| formula | space group | system | functional | mean Fermi velocity v_F [×10⁵ m/s] |
|---|---|---|---|---|
| YPtP | P-6m2 | crystal structure from r2SCAN | LAK | 6.41 |